1. gas-phase reaction SiBrI3 → SiBrI2 + I: ωB97M(2)//PBE0-D3(BJ) reaction enthalpy at 298 K 280.1 kJ/mol
2. amorphous SiO2 surface carrying 4.1 × 10¹⁴ OH/cm², band of the scissor of CH2 bonded to C and N (mixed with the antisymmetric deformation of CH3 bonded to C; 2 modes per cell) at the reacting site after the step O-H* + O-Hf(NEtMe)3* → (O)2Hf(NEtMe)2* + HNEtMe (earlier: Hf(NEtMe)4 binds at O-H and loses NEtMe as HNEtMe), A_cell = 1.5 nm²: r2SCAN+rVV10 (remark: such values missed their lab check in r2SCAN+rVV10; one small patch, and a learned potential made the glass; the product may have lower forms) harmonic wavenumber of the band's lowest mode 1468 cm-1, harmonic wavenumber of the band's highest mode 1473 cm-1
3. WSi2 [I4/mmm], freestanding nanowire (growth direction [110], diameter 0.82 nm), 18 atoms per unit cell, composition W6Si12: PBEsol on rescaled r2SCAN geometries (remark: not checked against measurements; partly reconstructed from the ideal cut) excess energy over the bulk crystal (0 K) 0.963 eV/atom, excess energy per nominal surface area (0 K) 2.37 J/m²
4. B1-phase GaN with Er occupying 33.3% of cation sites, zero stress, one Ga32Er16N48 special quasirandom structure (SQS): r2SCAN+rVV10 effective coordination number of Ga 4.4, mean bond length of Ga 2.059 Å, effective coordination number of Er 5.6, mean bond length of Er 2.336 Å, effective coordination number of N 4.4, mean bond length of N 2.126 Å
5. bixbyite In2O3 [Ia-3], N_O-W_In complex, charge +2, on the In site with 6 O at 2.13 to 2.23 Å, atom: W with 1 N at 1.80 Å and 5 O at 1.91 to 2.30 Å, part of the defect: HSE06 ΔSCF on r2SCAN geometries (remark: such values missed their lab check, which had only other elements) core-level W 4f binding-energy shift (relative to W on In's site at charge +3) -1.35 eV
6. pristine TiN (100) facet, Zr atom (bonded to 4 Cl, and to N of the surface) of intact adsorbed ZrCl4, adsorbed at an areal density of 0.86/nm²: RPBE ΔSCF on r2SCAN+rVV10 geometries (remark: not checked against measurements; less sure for a transition metal in a compound) core-level Zr 3d5/2 binding-energy shift (relative to Zr bonded to 4 Cl in gaseous ZrCl4, after adding the adsorbate-free surface's work function) -6.04 eV
7. sphalerite-structure GaN:(Zn,Hf) with 4.17 at.% Zn and 4.17 at.% Hf relative to all cations, zero stress, one Ga44Zn2Hf2N48 special quasirandom structure (SQS): r2SCAN+rVV10 (remark: not checked against measurements) lattice constant a 4.512 Å
8. amorphous In-Zn oxide (In:Zn = 5:1), O atom (bonded to 3 In and 1 Zn at 2.03 to 2.21 Å), defect-free, quenched sample 1: LAK on r2SCAN geometries (remark: such values missed their lab check; a learned potential made the glass; the sign means little, as η is near 1) quadrupole coupling C_Q of ¹⁷O 1.97 MHz
9. Au_2 on bare wz-ZnO(10-10), not reacted with the substrate: HSE06+D3(BJ)//r2SCAN+rVV10 (remark: the same calculation in r2SCAN+rVV10 missed its lab check) energy of the heaped or upright form less the flat-lying form 0.73 eV
10. MgO [Fm-3m], Fe_Mg center, energetically preferred configuration in each charge state: HSE06 hybrid DFT (remark: the supercell may bias an open shell's anisotropy; not checked against measurements) isotropic principal value of the elastic dipole (positive if it expands the crystal) (charge +1, Fermi level at the valence band top) 0.5 eV
11. a-In–Ga–Zn–O with cation ratio In:Ga:Zn = 3:1:2, O atom (bonded to 3 In and 1 Zn; 3.73 Å from the defect) at interstitial H (charge +1; as a hydroxyl; nearest metals Zn at 2.3 Å, Zn at 2.3 Å, In at 2.6 Å, In at 2.9 Å and In at 3.0 Å): r2SCAN meta-GGA (remark: such values missed their lab check; a learned potential made the glass) quadrupole coupling C_Q of ¹⁷O -2.70 MHz, field-gradient asymmetry η 0.72
12. the gas-phase reaction In(nPr)Cl2 → InCl2 + nPr: ωB97M-V//PBE0-D3(BJ) (remark: not checked against measurements) bond dissociation enthalpy at 298 K 253.2 kJ/mol, Gibbs energy of reaction at 298 K and 1 bar 199 kJ/mol, Gibbs energy of reaction at 500 K and 1 bar 160 kJ/mol, Gibbs energy of reaction at 700 K and 1 bar 122 kJ/mol